Calculated properties

Q: What does r2SCAN give for KBSiS<sub>4</sub> [I-4]?
A: The volume per atom is 22 Å3/atom.

Q: What does RS-DDH give for BeNaAgSiSe4 [I-4] (-2.4% uniaxial strain along [110])?
A: The calculated energy band gap is 2.8 eV.

Task: estimate the MS1 result for ZrTaPt [P4/nmm].
Answer: formation energy per atom -0.5 eV/atom

Q: What does HSE06 give for Mg<sub>2</sub>HgN<sub>2</sub> [C2/m]?
A: The lowest optical phonon frequency at Γ (imaginary shown as negative) is 54.34 cm⁻¹.

Task: estimate the PBEsol result for MgLaRhGe<sub>2</sub> [I-4m2].
Answer: volume per atom 19 Å3/atom

Task: estimate the HSE06 result for Hf4Se7S [Cm].
Answer: calculated energy band gap 1.2 eV

Task: estimate the PBEsol+D3 result for BaAu<sub>3</sub>Si [Pm-3m].
Answer: electronic DOS in a window of about ±0.2 eV centered on the Fermi energy 0.329 states/eV per atom

Task: estimate the LDA result for NbPtCuAl [F-43m].
Answer: electronic DOS in a window of about ±0.2 eV centered on the Fermi energy 0.588 states/eV per atom and average band velocity magnitude at E<sub>F</sub> 4.163 10⁵ m/s